Simulation summary

compound & symmetry & case & functional & lowest zone-center optical phonon frequency (negative if imaginary) [cm^-1] \\
\hline
2H-SnS2 & P-3m1 & -0.5% biaxial strain in the (0001) plane & MACE-MPA-0+D3(BJ) (machine-learned potential) & 201.6 \\
ω-zirconium & P6/mmm & - & GGA-PBE & 71.11 \\